Computed values

Task: estimate the SevenNet-l3i5 (machine-learned potential) result for the hexagonal ScTe (11-20) surface in P63/mmc (6.1 Å slab).
Answer: surface energy 0.54 J/m²

Task: estimate the r2SCAN result for the tetragonal Mg3Au2In (101) surface in P4/mmm (6.3 Å slab).
Answer: surface energy 0.94 J/m²

Q: What does mBEEF give for the hexagonal CaCuAs (11-20) surface in P-6m2 (8.1 Å slab) (remark: doubtful: it includes the strain energy of another functional's geometry)?
A: The surface energy is 0.96 J/m².

Task: estimate the PBEsol result for the triclinic V2AgO6 (100) surface in P-1 (10.4 Å slab).
Answer: surface energy 0.38 J/m²

Task: estimate the MACE-MPA-0 (machine-learned potential) result for the (110) surface of Cs4CrTe4 in I-42m (15.9 Å film).
Answer: surface energy 0.21 J/m²

Task: estimate the HISS result for the (100) surface of AlBP2 in Pmn21 (15.5 Å film) (remark: doubtful: it includes the strain energy of another functional's geometry).
Answer: surface energy 0.56 J/m²

Q: What does PBEsol give for the tetragonal Cd2SeTe (100) surface in P4/nmm (6.2 Å slab)?
A: The surface energy is 0.56 J/m².

Task: estimate the TM result for the rhombohedral Cs2K2HgSb2 (11-20) surface in R-3m (9.1 Å slab) (remark: doubtful: it includes the strain energy of another functional's geometry).
Answer: surface energy 0.24 J/m²

Task: estimate the r2SCAN result for the trigonal BiF3 (0001) surface in P-3c1 (7.2 Å slab).
Answer: surface energy 0.41 J/m²

Q: What does PET-OMat-S (machine-learned potential) give for the orthorhombic La5Sn2Ge (010) surface in Pbam (19.0 Å slab)?
A: The surface energy is 0.79 J/m².

Q: What does HISS give for the trigonal Sr2YS3 (10-10) surface in P-3m1 (10.5 Å slab) (remark: doubtful: it includes the strain energy of another functional's geometry)?
A: The surface energy is 0.86 J/m².

Task: estimate the r²SCAN+D3(BJ)-ATM result for the (11-20) surface of MgPt2Zn2Ga2 in R-3m (8.6 Å film) (remark: doubtful: it includes the strain energy of another functional's geometry).
Answer: surface energy 1.34 J/m²

Task: estimate the PBEsol result for the tetragonal Sr2ScO3F (100) surface in P4/nmm (10.1 Å slab).
Answer: surface energy 0.81 J/m²

Task: estimate the HSE06 result for the trigonal Ca3N2 (11-20) surface in P-3m1 (9.6 Å slab) (remark: doubtful: the cells may differ in a second way, such as a distortion that only some of them made, so their differences needn't come from the stated change).
Answer: surface energy 1.03 J/m²

Q: What does r²SCAN+rVV10 give for the (001) surface of Na4InBr5 in I4/m (12.2 Å film)?
A: The surface energy is 0.16 J/m².

Q: What does HSE06 give for the orthorhombic PdNiTe (010) surface in Pnma (3.7 Å slab) (remark: doubtful: it includes the strain energy of another functional's geometry)?
A: The surface energy is 0.69 J/m².